Simulation summary

Q: What does r²SCAN give for GaHf4N3 (P63/mmc)?
A: The phonon-limited resistivity at 300 K along the best direction in r2SCAN is 34.43 μΩ cm.

Task: estimate the r²SCAN result for the (110) surface of BaS (Pm-3m).
Answer: surface energy 0.6 J/m2